Calculated properties

HSE06 gives the (110) surface plane of InCuAuY (F-43m, no. 216) (4.8 Å film) a computed E_gap of 0.00 eV.